Task: estimate the HSE06 result for CdSn2O5 (#63).
Answer: magnetization M 0.00 μB per atom

Task: estimate the r2SCAN result for TiAu3 (#139).
Answer: maximum on-site magnetic moment 0.80 μB, saturation magnetization 0.00 T, absolute DOS spin polarization at E_F 0.00 % and energy change from FM to the most stable non-FM ordering -30 meV per magnetic atom

Q: What does r2SCAN give for the Lu2MgHfO6(111) surface (#14) (against: GaAs)?
A: The E_vac − E_VBM (semilocal DFT) is 7.25 eV and the electron affinity (semilocal DFT) is 1.65 eV.

Q: What does r2SCAN give for Ba8Ru7O24 (#166)?
A: The shear modulus μ is 54 GPa and the tensile modulus is 140 GPa.

Q: What does r2SCAN give for Ru3B (#193) (ISPIN = 1)?
A: The average volume per atom is 12.2 Å³/atom.

Q: What does r2SCAN give for ZrCu2Si2 (P4/nmm)?
A: The average volume per atom is 14.3 Å³/atom.

Task: estimate the r²SCAN+rVV10 result for the (211) surface of Ac4Si3 (I-43d).
Answer: γ_surf 1.02 J/m2

Task: estimate the the study of a defect (r²SCAN, against HSE06's band edges) result for N on the O site (N(O)) in PbLa2O4 (#227).
Answer: defect formation enthalpy at mid-gap E_F under the growth conditions most favourable to the defect 2.26 eV

Q: What does r2SCAN give for LuZrN2 (#51)?
A: The magnetization M is 0.00 μB per atom.

Task: estimate the HSE06+D3 result for W7S30 (#1).
Answer: average volume per atom 21.7 Å³/atom

Task: estimate the HSE06 result for KGaTe2 (#140).
Answer: formation energy -0.82 eV/atom

Q: What does r2SCAN give for Fe2Al3 (#139)?
A: The r.m.s. velocity on the Fermi surface is 2.80 10⁵ m/s, the unscreened plasma frequency along a is 3.44 eV, the ω_p,b is 3.44 eV and the plasma frequency for light polarized along c is 1.66 eV.

Task: estimate the r²SCAN+rVV10 result for ScZr3C3 (#10).
Answer: ρ_calc 5.64 g/cm3, energy above the lowest-energy combination of other phases 47 meV atom⁻¹, cohesive energy per atom 7.33 eV/atom and DOS(E_F) 0.29 per eV per atom

Task: estimate the rev-vdW-DF2 result for Zr2TeI2 (R3m).
Answer: average volume per atom 28.0 Å³/atom

Q: What does RPBE give for the (001) surface of Ti4V2Ga2Ge4C3 (C2/c)?
A: The adsorption energy of atomic oxygen at the GGA-RPBE level is 0.41 eV.

Q: What does r2SCAN give for Pd5RhTe4 (P1)?
A: The average volume per atom is 21.2 Å³/atom.

Q: What does r2SCAN give for SrLa2ZnO5 (I4/mcm) (no spin)?
A: The average volume per atom is 14.8 Å³/atom.

Task: estimate the r2SCAN result for ZrVGe (P4/nmm).
Answer: maximum on-site magnetic moment 0.94 μB, saturation magnetization 0.00 T, absolute DOS spin polarization at E_F 0.00 % and energy change from FM to the most stable non-FM ordering -12 meV per magnetic atom

Task: estimate the HSE06+D3 result for Pr2SeS2 (#122) (remark: 4f levels left out).
Answer: computed band gap 2.18 eV

Q: What does r²SCAN+U give for B-type Nd2O3 (remark: 4f moments left out)?
A: The magnetization M is 0.00 μB per atom.

Task: estimate the band alignment (HSE06, as a correction to r²SCAN) result for the LaHfTaO6(210) surface (#33) (against: SiC) (remark: about 0.6 eV less on a face of like energy).
Answer: electron barrier height Φ_e from cubic SiC calculated with HSE06 2.96 eV

Q: What does DD-r²SCANH with spin-orbit coupling give for HgBeO2 (#122)?
A: The excess of the smallest direct bandgap over the fundamental bandgap at the DD-r2SCANH level is 0.30 eV.

Q: What does r2SCAN give for the CuV2O6(102) surface (#14)?
A: The ionisation energy is 8.41 eV.

Q: What does r2SCAN give for NiAs-type MnSb?
A: The shear modulus μ is 34 GPa and the tensile modulus is 84 GPa.